First-principles data

With vdW-DF2, we obtain for N2H4 on unpassivated TiN(100) (molecular adsorption, coverage 0.86 nm⁻²) a shortest bond length between an N atom of the adsorbate and an Ti atom of the surface of 2.49 Å.